Calculated properties

α-Al2O3 in R-3c, Ca on Al's site next to a vacancy of Al, charge -3, spin 1/2, about C1 symmetry, nucleus: Al with 6 O at 1.82 to 1.97 Å, 3.86 Å from the atom with the most spin / hybrid DFT (HSE06) (remark: the sign means little, as η is near 1) / aluminum-27 nuclear quadrupole coupling eQV_zz/h -2.44 MHz / EFG asymmetry parameter η 0.94
wurtzite AlN in P63mc, Be on Al's site next to Sc on Al's site, charge +1, spin 1, about C1 symmetry, nucleus: Al with 4 N at 1.87 to 1.90 Å, 1.89 Å from the atom with the most spin / hybrid DFT (HSE06) / aluminum-27 nuclear quadrupole coupling eQV_zz/h 5.00 MHz / EFG asymmetry parameter η 0.30 / spin density integrated over the atom's Voronoi cell -0.002 electrons / Ns↑ − Ns↓ in the atom's PAW sphere -0.003 electrons / PAW-sphere p spin population of the atom -0.005 electrons / integrated d spin density inside the atomic PAW sphere 0.004 electrons